Formula	Symmetry	Functional	net spin moment [μB/atom]
K2MgV2O7	P42/mnm	DFT (r2SCAN)	0.00